Formula & Symmetry & System & Theory & Remark & Result \\
\hline
Sn2ZrTiO6 & P4/mmm & on the lattice of Pb2ZrTiO6 & GGA-PBEsol & - & average nearest-neighbor distance 2.136 Å; ⟨d⟩ from the Sn site to its 12 NNs 2.858 Å \\
Nb₂TiWO₈ & Cm & +1.5% strain along [001], no Poisson relaxation & r²SCAN & - & average nearest-neighbor distance 1.915 Å; shortest Ti–X distance (X in the first shell) 1.930 Å; longest Ti bond length in the first coordination shell 2.220 Å \\
LiScF4 & R-3m & +4.5% shear strain between [0001] and [1-100] & GGA-PBE & - & average nearest-neighbor distance 2.110 Å; shortest F–X distance (X in the first shell) 1.990 Å; longest F bond length in the first coordination shell 2.619 Å \\
ordered W₀.₂₅Mo₀.₇₅N & P3̄m1 & under biaxial strain of +2% in the (0001) plane, other dimensions fixed & GGA-PBE & - & average nearest-neighbor distance 2.194 Å; shortest N–X distance (X in the first shell) 2.172 Å; longest N bond length in the first coordination shell 2.238 Å \\
GeBi₂P₂I₂ & R3̄m & lattice fixed to that of GeBi₂As₂I₂ & rev-vdW-DF2 & - & average nearest-neighbor distance 2.963 Å; ⟨d⟩ from the P site to its 6 NNs 2.842 Å \\
ordered GaTe₀.₂₅Se₀.₇₅ & P3̄m1 & under +4.5% shear between [112̄0] and [0001] & r²SCAN+D3(BJ) & - & average nearest-neighbor distance 2.469 Å; shortest Ga–X distance (X in the first shell) 2.422 Å; longest Ga bond length in the first coordination shell 2.602 Å \\
Zr₂Mo₅CrN₈ & P2/m & under biaxial strain of +3.6% in the (001) plane, other dimensions fixed & GGA-PBEsol & - & average nearest-neighbor distance 2.178 Å; shortest Zr–X distance (X in the first shell) 2.273 Å; longest Zr bond length in the first coordination shell 2.310 Å \\
trigonal Se & - & -4.5% strain along [11̄00], no Poisson relaxation & PBE+D3(BJ) & - & average nearest-neighbor distance 2.449 Å; shortest Se–X distance (X in the first shell) 2.449 Å; longest Se bond length in the first coordination shell 2.460 Å \\
Pb₂BiNbO₆ & Amm2 & under biaxial strain of -3% in the (010) plane, other dimensions fixed & r²SCAN & - & average nearest-neighbor distance 2.057 Å; shortest Nb–X distance (X in the first shell) 1.830 Å; longest Nb bond length in the first coordination shell 1.890 Å \\
ZrSi₅C₆ & P3m1 & lattice fixed to that of TiSi₅C₆ & r²SCAN & - & average nearest-neighbor distance 1.881 Å; ⟨d⟩ from the Zr site to its 4 NNs 2.095 Å \\
W2Mo2SeTe7 & Pm & +4.5% shear strain between [010] and [001] & r²SCAN+rVV10 & - & average nearest-neighbor distance 2.710 Å; shortest Se–X distance (X in the first shell) 2.630 Å; longest Se bond length in the first coordination shell 2.719 Å \\
ordered In₀.₅Al₀.₅N & Cm & under biaxial strain of +2.4% in the (100) plane, other dimensions fixed & r²SCAN & - & average nearest-neighbor distance 1.987 Å; shortest In–X distance (X in the first shell) 2.132 Å; longest In bond length in the first coordination shell 2.235 Å \\
GeGa₂Te₄ & R3̄m & under biaxial strain of +2.4% in the (0001) plane, other dimensions fixed & rev-vdW-DF2 & - & average nearest-neighbor distance 2.846 Å; shortest Ge–X distance (X in the first shell) 2.945 Å; longest Ge bond length in the first coordination shell 2.945 Å \\
LiBiTe₂ & R3m & lattice fixed to that of LiInTe₂ & GGA-PBEsol & - & average nearest-neighbor distance 2.775 Å; ⟨d⟩ from the Bi site to its 4 NNs 3.020 Å \\
NbSeTe & R3m & on the lattice of MoSeTe & PBE+D3(BJ) & - & average nearest-neighbor distance 2.634 Å; ⟨d⟩ from the Nb site to its 6 NNs 2.668 Å \\
TiMo₂ReS₈ & P3m1 & under biaxial strain of +3% in the (0001) plane, other dimensions fixed & PBE+D3(BJ) & - & average nearest-neighbor distance 2.421 Å; shortest Re–X distance (X in the first shell) 2.390 Å; longest Re bond length in the first coordination shell 2.400 Å \\
Ni₂AuInSb & P3m1 & lattice fixed to that of Ni₂CuInSb & GGA-PBEsol & - & average nearest-neighbor distance 2.518 Å; ⟨d⟩ from the Au site to its 11 NNs 2.775 Å \\
HfZrGe2O8 & Amm2 & on the lattice of HfZrTi2O8 & GGA-PBEsol & - & average nearest-neighbor distance 1.963 Å; ⟨d⟩ from the Ge site to its 4 NNs 1.940 Å \\
Hf₂SSe₂Te & P3m1 & under +3.38% shear between [112̄0] and [0001] & r²SCAN+D3(BJ) & - & average nearest-neighbor distance 2.658 Å; shortest Hf–X distance (X in the first shell) 2.558 Å; longest Hf bond length in the first coordination shell 2.871 Å \\
TaNb3 & Fm-3m & +2% biaxial strain in the (001) plane, other dimensions held & GGA-PBEsol & - & average nearest-neighbor distance 2.872 Å; shortest Nb–X distance (X in the first shell) 2.872 Å; longest Nb bond length in the first coordination shell 2.872 Å \\
SnSi₅C₆ & P3m1 & -3% strain along [11̄00], no Poisson relaxation & GGA-PBEsol & - & average nearest-neighbor distance 1.886 Å; shortest Sn–X distance (X in the first shell) 2.033 Å; longest Sn bond length in the first coordination shell 2.178 Å \\
ZnIn₄GeN₆ & Cm & lattice fixed to that of ZnIn₄SiN₆ & GGA-PBE & - & average nearest-neighbor distance 1.994 Å; ⟨d⟩ from the Ge site to its 4 NNs 1.884 Å \\
CoCu & Pmmn & lattice fixed to that of PtCu & GGA-PBEsol & doubtful & average nearest-neighbor distance 2.531 Å \\
Ga₂B₃N₄As & R3m & under biaxial strain of +2.4% in the (0001) plane, other dimensions fixed & PBE+D3(BJ) & - & average nearest-neighbor distance 1.717 Å; shortest Ga–X distance (X in the first shell) 1.845 Å; longest Ga bond length in the first coordination shell 2.005 Å \\